First-principles data

compound & case & functional & remark & segregation energy from the film's middle (negative if favorable) [eV per Si] \\
\hline
a free-standing (-111) film of 6 cation layers cut from monoclinic (P21/c) HfO2 & bare, doped with 1 Si for Hf per 44 Å² cell, dopants in the second cation layer & one-shot HSE06 on r²SCAN+rVV10 orbitals and geometries & the same calculation in r2SCAN+rVV10 missed its lab check & -0.077 \\